First-principles data

Calculations on RhIr2Te8 (#2) with rMS-RPBEl (remark: doubtful: it includes the strain energy of another functional's geometry) yield an energy of formation of -0.31 eV/atom.